HSE predicts that Zr-site Nb (Nb_{Zr}) in Sc₃Zr in P-6m2 (1 in 9) (remark: doubtful: it includes the strain energy of another functional's geometry) has a ΔE_sub of 0.52 eV.
GGA-PBEsol gives Se-site Br (Br_{Se}) (site 1 of 2) in Se₂TeZn₃ in P3m1 (1 in 8) a ΔE_sub of 1.11 eV.
SCAN gives Al substituting for Sn (next to 2 Ge and 2 Si) in Sn2GeSi9 in P1 (1 in 4) (remark: doubtful: it includes the strain energy of another functional's geometry) a ΔE_sub of -0.15 eV.
MS-B86bl predicts that Sb-site Pb (Pb_{Sb}) in F₆PdSb in Fm-3m (1 in 4) (remark: doubtful: it includes the strain energy of another functional's geometry) has a ΔE_sub of -0.53 eV.
r²SCAN+rVV10 gives Pb substituting for Si in wadsleyite (Mg2SiO4) in Imma (1 in 8) (remark: doubtful: the cell isn't fully relaxed) a ΔE_sub of 7.21 eV.
HSE gives Au substituting for Pd (14-fold site) in Mg2Pd4In3 in P-3m1 (1 in 16) a ΔE_sub of 0.72 eV.
PET-MAD-S 1.6+D3(BJ) (machine-learned potential) gives I-site S (S_{I}) in AuI in Cmcm (1 in 16) a ΔE_sub of 0.98 eV.
GGA-PBEsol predicts that Fe substituting for Sn in Ni3Sn in P63/mmc (1 in 6) has a ΔE_sub of 1.16 eV.
PET-OMAD-S (machine-learned potential) gives As-site P (P_{As}) (site 2 of 2) in As₄In₇Sb₃ in R3 (1 in 8) a ΔE_sub of 0.05 eV.
HSE06+D3(BJ) gives S-site Br (Br_{S}) (3-fold site) in As₂Bi₄S₃ in P-3m1 (1 in 12) a ΔE_sub of 0.01 eV.
GGA-PBEsol predicts that Pd substituting for Au in Ca2AuAg in Fm-3m (1 in 8) has a ΔE_sub of 0.32 eV.
optB88-vdW gives Nb-site Ta (Ta_{Nb}) (site 1 of 2) in IrNb in Pmma (1 in 12) (remark: doubtful: it includes the strain energy of another functional's geometry) a ΔE_sub of -0.16 eV.